Simulation summary

Q: What does r2SCAN+rVV10 give for the (331) surface of LiPtPb (space group F-43m)?
A: The specific surface energy is 0.88 J m-2.

Task: estimate the r2SCAN+rVV10 result for the (210) surface of Cu₂BaTe₂ (space group Pnma) (remark: may be polar).
Answer: specific surface energy 0.57 J m-2

Task: estimate the r2SCAN meta-GGA result for the (001) surface of K7Zn4InSe8 (space group Pm) (another cut).
Answer: specific surface energy 0.20 J m-2

Task: estimate the r2SCAN meta-GGA result for the (010) surface of LiBTeO5 (space group Cc) (remark: perhaps lowered by a distortion).
Answer: specific surface energy 1.04 J m-2

Q: What does r2SCAN meta-GGA give for the (112) surface of orthorhombic strontium stannate (space group Pnma)?
A: The specific surface energy is 1.40 J m-2.

Q: What does r2SCAN+rVV10 give for the (0001) surface of GaCu₃ (space group P6₃/mmc)?
A: The specific surface energy is 1.57 J m-2.

Q: What does r2SCAN meta-GGA give for the (211) surface of InBN₂ (space group I4̄2d) (remark: may be polar)?
A: The specific surface energy is 1.50 J m-2.

Q: What does r2SCAN meta-GGA give for the (112̄3) surface of La₃AsS₃ (space group R3c)?
A: The specific surface energy is 0.87 J m-2.